Simulation summary

LDA gives Ge substituting for Al in AlSBr (C2/m) (1 in 12) a M$_{tot}$ per cell of 0.999 μB and a maximum spin magnetic moment on a single atom of 0.241 μB.